Simulation summary

Compound & Symmetry & Case & Theory & Remark & Result \\
\hline
ordered In$_{0.25}$Al$_{0.25}$Ga$_{0.5}$P$_{0.25}$Sb$_{0.75}$ & Cm, No. 8 & - & DFT (LDA) & - & mean atomic volume 27.0 Å^3/atom \\
MgHfZn & P4/nmm & - & N12 & - & mean atomic volume 18.8 Å^3/atom \\
Ba3Lu2O6 & I4/mmm & - & DFT-HSE06 & - & calculated band gap E$_{g}$ 3.89 eV \\
Cu2ZrSTe2 & C2/m & - & PET-OMat-S (machine-learned potential) & - & VRH shear modulus G 20.77 GPa; Hill-averaged Young's modulus 53.48 GPa; Voigt-Reuss-Hill Poisson ratio ν$_{VRH}$ 0.287; polycrystalline P-wave velocity 3.436 km s⁻¹; v$_{t}$ (polycrystal) 1.877 km s⁻¹; elastic Debye temperature θ$_{D}$ 216.8 K \\
KNa$_{2}$TlBrCl$_{3}$ & Pm & -3% biaxial strain parallel to (001) & DFT-PBEsol & without LO-TO splitting & maximum zone-center phonon frequency (no LO-TO splitting) 184 1/cm \\
TiPdPtTe3Se3 & R3 & - & r2SCAN+rVV10 & - & ρ$_{calc}$ 7.235 g/cm³; average nearest-neighbour interatomic distance 2.562 Å; lattice constant a 6.501 Å; lattice parameter c 18.23 Å; average distance between Ti and its 3 nearest neighbours 2.483 Å; average distance between Pt and its 3 nearest neighbours 2.569 Å \\
GaAl3AsSb3 & P3m1 & +2.4% uniaxial strain along [0001] & DFT-PBEsol & without LO-TO splitting & maximum zone-center phonon frequency (no LO-TO splitting) 335 1/cm \\
SrPdCuGe2 & I-4m2 & - & DFT-PBEsol & - & lowest zone-center optical phonon frequency (negative if imaginary) 41.59 1/cm; phonon resistivity ρ$_{ph}$ perpendicular to c at T = 300 K 28.77 μΩ-cm; phonon contribution to the c-axis resistivity at 300 K 17.99 μΩ-cm; electron-phonon coupling strength λ 0.667; electron mean free path (EMFP) at 300 K 5.391 nm \\
MoZrSnSe$_{6}$ & R3 & - & rVV10 & - & formation energy -0.60 eV per atom \\
SnMgSe$_{2}$ & P6$_{3}$mc & - & r2SCAN+rVV10 & - & mean atomic volume 28.1 Å^3/atom \\
CuSn$_{2}$ & Fm-3m & lattice fixed to that of IrSn$_{2}$ & vdW-DF-cx & without LO-TO splitting & maximum zone-center phonon frequency (no LO-TO splitting) 139 1/cm \\
Ga3AsSb2 & P-3m1 & - & DFT-HSE06 & - & electronic DOS in a window of about ±0.2 eV centered on the Fermi energy 0.385 states/eV per atom \\
AuPd$_{2}$Zn & P4/mmm & - & rMS-RPBEl & - & electronic DOS in a window of about ±0.2 eV centered on the Fermi energy 0.518 states/eV per atom \\
Pt$_{2}$Al & Fm-3m & lattice fixed to that of Au$_{2}$Al & DFT (LDA) & - & electronic DOS in a window of about ±0.2 eV centered on the Fermi energy 0.334 states/eV per atom; average v$_{F}$ 9.236 10⁵ m/s \\
CsGaC$_{2}$S$_{6}$ & R-3 & - & DFT-PBEsol & - & mean atomic volume 24.2 Å^3/atom \\
WTa$_{2}$Al & P4$_{2}$/mmc & - & DFT-r2SCAN & - & electronic DOS in a window of about ±0.2 eV centered on the Fermi energy 1.135 states/eV per atom \\
ordered InAs$_{0.2}$Sb$_{0.8}$ & I-4m2 & lattice fixed to that of Ga$_{5}$AsSb$_{4}$ & DFT-HSE06 & - & calculated minimum direct energy gap 1.102 eV \\
Ca$_{3}$Hg$_{2}$P$_{4}$ & C2/m & lattice fixed to that of Ca$_{3}$Zn$_{2}$P$_{4}$ & DFT-HSE06 & - & electronic DOS in a window of about ±0.2 eV centered on the Fermi energy 0.032 states/eV per atom \\
NaPbH & P2$_{1}$/m & - & AM05 & - & bulk modulus 16 GPa \\
NaAg$_{2}$TiF$_{7}$ & Cm & - & PET-MAD-S 1.6+D3(BJ) (machine-learned potential) & - & highest zone-center phonon frequency of the computed cell 548.6 1/cm \\
titanium arsenide & P6$_{3}$/mmc & uniaxial strain ∥ [11-20]: +4.5% & MS0 & - & mean atomic volume 17.4 Å^3/atom \\
TaAgAl & I4mm & - & DFT-HSE06 & - & lowest zone-center optical phonon frequency (negative if imaginary) 99.43 1/cm \\
Pt$_{2}$Ni$_{2}$CuRu$_{3}$ & Fmmm & +2% (001) biaxial strain, out-of-plane dimension fixed & PET-MAD-S 1.6 (machine-learned potential) & - & lowest zone-center optical phonon frequency (negative if imaginary) 36.06 1/cm \\
InAl$_{2}$BAs$_{4}$ & P3m1 & - & DFT-r2SCAN & without LO-TO splitting & maximum zone-center phonon frequency (no LO-TO splitting) 607 1/cm \\